lead metastannate in P4/mbm; GGA-PBEsol; effective mass of electrons 0.60 mₑ